Compound, Symmetry, Case, Method, Remark, Result, experiment
F2 Sr1, Pnma, -, HSE, without LO-TO splitting, highest phonon wavenumber at q = 0 (without LO–TO splitting) 367 cm-1, "F2 Sr1 (fluorite, Fm-3m): highest zone-centre phonon 383 cm⁻¹ (300 K)"
As1 Li1 Te2, R3̄m, -, HSE, -, theoretical band gap 1.23 eV, -
double perovskite Ba₂ScSbO₆, -, -, r²SCAN, -, ρ 6.42 g cm⁻³; E_hull (compound itself excluded from the hull) -126 meV per atom; cohesive energy of the solid 5.72 eV per atom, Ba2ScSbO6 (tetragonal): density 6.54 g/cm³
Ag1 Li1 O1, Cmme, -, r²SCAN, -, magnetic moment 0.00 μB per atom, -
O13 Rb2 Ti6, C2/m, -, r²SCAN, -, ρ 3.40 g cm⁻³; E_hull (compound itself excluded from the hull) 27 meV per atom; cohesive energy of the solid 6.33 eV per atom, -
I3 Li1, C2, -, r²SCAN+D4, -, magnetic moment 0.00 μB per atom, -
P1 V1 Zr1, Pnma, -, r²SCAN, -, width of the hyperbolic energy window 0.00 eV; chroma C* 3; lightness index L* 77; a* (CIE 1976 L*a*b*) 2; b* (yellowness/blueness) 2; smallest principal plasma frequency ħω_p 2.62 eV, -
Tl4InBrCl4, R-3m, -, r²SCAN+rVV10, -, volume per atom 27.9 Å3/atom, -
Al1 In1 Se3, R3m, -, "at 0 K, r²SCAN", -, largest clamped electro-optic coefficient 6.46 pm/V; max. n³r^S 83.7 pm/V; highest ratio of constant-strain n³r to relative permittivity along the field 12.78 pm/V, -
C1 Hf4 Ti2, R3̄m, -, PBEsol with the coupling to phonons, -, Sommerfeld coefficient 13.06 mJ/(mol K²), -
Ca1 Cl3 Tl1, Pnma, -, r²SCAN+rVV10, -, lowest optical phonon frequency at Γ 29 cm-1; highest Γ-point phonon frequency including LO–TO splitting 309 cm-1; Pekar factor 1/ε∞ − 1/ε_0 0.225, -
Cu2HgSn3S8, R-3m, temperature: 300, "Boltzmann equation in PET-MAD, on a structure that the potential relaxed and DFT didn't", -, "off-diagonal share of the lattice thermal conductivity at 300 K in an MLIP-based BTE calculation 13 %; relative contribution of four-phonon processes to the scattering of heat-carrying modes at 300 K, from the Boltzmann transport equation with a machine-learned potential 12 %; phonon mean free path at which the normalized cumulative κL reaches 0.5 (BTE with an MLFF, T = 300 K) 9.8 nm", -
Br3 Li1 Ra1, I4/mcm, -, HSE, -, theoretical band gap 4.92 eV, -
Bi1 Na4 P3 Zn4, Amm2, -, r²SCAN+rVV10, -, theoretical band gap 0.10 eV, -
Ba2 F1 H1 Si2, Amm2, -, r²SCAN, -, ρ 4.05 g cm⁻³; E_hull (compound itself excluded from the hull) 101 meV per atom; cohesive energy of the solid 4.10 eV per atom; density of states at the Fermi energy 0.30 per eV per atom, -
ordered LiGe₀.₅Si₀.₅, P4/mmm, -, GGA-PBE, -, theoretical band gap 0.00 eV, -